Computed values

CuAl2 (copper dialuminide) (I4/mcm), antimony substituting for aluminum (Sb_Al) by DFT (PBEsol) (remark: not checked against measurements) => formation energy relative to that of Sb's most stable site (extreme Cu-rich limit, where a native defect costs no energy) 0.00 eV, formation energy relative to that of Sb's most stable site (extreme Al-rich limit, where a native defect costs no energy) 0.00 eV, formation energy relative to that of Sb's most stable site (chemical potentials midway between their two extremes) 0.00 eV